Na2HfCl6 (R-3) | HSE06+D3 | magnetic moment per atom: 0.0 μB/atom
ScGaO3 (P63cm) | r2SCAN+rVV10 | magnetic moment per atom: 0.0 μB/atom
monoclinic In2Sn3S7 (P21/m) | r²SCAN | magnetic moment per atom: 0.0 μB/atom
TaPt6Zn (P4/mmm) | r²SCAN | magnetic moment per atom: 0.0 μB/atom
tetragonal VNi15Al4 (P4/m) | r²SCAN | magnetic moment per atom: 0.1 μB/atom
monoclinic Sr2SiTe2Se2 (P21/m) | r2SCAN+rVV10 | magnetic moment per atom: 0.0 μB/atom
hexagonal V64Al31GeC32 (P-6m2) | r²SCAN | magnetic moment per atom: 0.0 μB/atom
Mg3HgS4 (P-43m) | r2SCAN+rVV10 | magnetic moment per atom: 0.0 μB/atom
Ta3NbV4O20 (Pm) | r²SCAN | magnetic moment per atom: 0.0 μB/atom
orthorhombic CuHg2BS4 (Pmn21) | r²SCAN | magnetic moment per atom: 0.0 μB/atom
cubic Sc31RhAg32 (Im-3m) | r²SCAN | magnetic moment per atom: 0.0 μB/atom
MoNi3 (Pmmn) | r²SCAN | magnetic moment per atom: 0.0 μB/atom
La2ZrN3 (P-3m1) | r²SCAN | magnetic moment per atom: 0.0 μB/atom
Y4N3 (R-3m) | PBEsol | magnetic moment per atom: 0.0 μB/atom
tetragonal CaCu9Ga2 (I41/amd) | r²SCAN | magnetic moment per atom: 0.0 μB/atom
cubic Ta3W5 (Im-3m) | revTPSS | magnetic moment per atom: 0.0 μB/atom
monoclinic BiIrO4 (P21/c) | r²SCAN (remark: the magnetic order is undecided) | magnetic moment per atom: 0.0 μB/atom
tetragonal BiScO4 (P-421m) | r²SCAN | magnetic moment per atom: 0.0 μB/atom
Bi3Te2S2 (R-3m) | r2SCAN+rVV10 | magnetic moment per atom: 0.0 μB/atom
rhombohedral Sb2Te2S (R-3m) | HSE06+D3 | magnetic moment per atom: 0.0 μB/atom
α-molybdenum digermanide | PBEsol | magnetic moment per atom: 0.0 μB/atom
Ta6Ga5 (P63/mmc) | r²SCAN | magnetic moment per atom: 0.0 μB/atom
triclinic NaCu5Br12 (P-1) | r2SCAN+rVV10 | magnetic moment per atom: 0.0 μB/atom
tetragonal La2Ni4ZnSi3 (P-4m2) | r²SCAN | magnetic moment per atom: 0.0 μB/atom
HgPb4 (R-3m) | r2SCAN+rVV10 | magnetic moment per atom: 0.0 μB/atom
tetragonal Nb2CrB2 (P4/mbm) | PBEsol | magnetic moment per atom: 0.0 μB/atom
monoclinic Ag4SnSe5 (P21/c) | r2SCAN+rVV10 | magnetic moment per atom: 0.0 μB/atom
Cu8Mg4Ge4SbTe15 (Cm) | HSEsol | magnetic moment per atom: 0.0 μB/atom
monoclinic Ba2LaNbO6 (C2/m) | r²SCAN | magnetic moment per atom: 0.0 μB/atom
rhombohedral Sm2(CN2)3 (R-3c) | r2SCAN+rVV10 (remark: 4f moments left out) | magnetic moment per atom: 0.0 μB/atom
tetragonal ordered Mg0.75Zn0.25Ga2SnN4 (I-4m2) | r2SCANh | magnetic moment per atom: 0.0 μB/atom
tetragonal Fe47GaGe16 (I4/mmm) | r²SCAN | magnetic moment per atom: 1.9 μB/atom